First-principles data

Zn5Al7 (Pmm2, No. 25) by r2SCAN → lightness (L*) 93, a* value -2, CIE b* -3, chroma C* 3
YTe3 (Cmcm) by r2SCAN+rVV10 → lightness (L*) 73, a* value 17, CIE b* 16, chroma C* 24
TiPd3In2 (P4/mmm, No. 123) by r2SCAN → lightness (L*) 79, a* value 1, CIE b* 8, chroma C* 8
CaHfRh4Si4 (P4/mmm, No. 123) by r2SCAN → lightness (L*) 78, a* value -3, CIE b* 11, chroma C* 11